Simulation summary

Compound; Symmetry; Case; Method; Remark; Computed minimum direct band gap [eV]
monoclinic Pb2ZnSe3; Cc; -; DD-PBE0; -; 1.980
GaAl5N6; P3m1; -2% uniaxial strain along [0001]; DD-RSH-CAM; -; 5.491
trigonal MgHg2ZnTe4; P3m1; -; DFT (LDA); doubtful: the gap is so narrow that the bands may be crossed or inverted; 0.080
trigonal Cd2SnS2Te; P3m1; at the lattice parameters of Pb2SnS2Te; DFT-HSE06; -; 0.520